First-principles data

compound & symmetry & method & result \\
\hline
CuCo5S8 & F-43m & r2SCAN & density of states at the Fermi level 0.30 per eV per atom \\
ordered Ta2Ge0.5Si0.5 & P4/mcc & r2SCAN & average partial charge on tantalum by Bader partitioning 0.67 e; average partial charge on germanium by Bader partitioning -1.29 e; average partial charge on silicon by Bader partitioning -1.40 e \\